Formula	System	Functional	Remark	Quadrupole coupling C_Q of ¹⁷O [MHz]
InGaZnO4 in a low-density amorphous state at 4.75 g/cm³	O atom (bonded to 2 Ga and 1 Zn; 2.89 Å from the defect) at an O vacancy holding two H (charge 0; as two H on metals; the missing O was bonded to 1 In, 1 Ga and 1 Zn; nearest metals Ga at 2.0 Å, Zn at 2.2 Å, In at 2.2 Å, Ga at 3.0 Å and Zn at 3.7 Å)	LAK on r²SCAN geometries	such values missed their lab check; a learned potential made the glass	4.50